Computed values

LDA run on Tl3Al [P-6m2, hexagonal], under 1 GPa pressure (remark: doubtful) finished: DOS within ~0.2 eV of E_F = 0.334 states/eV per atom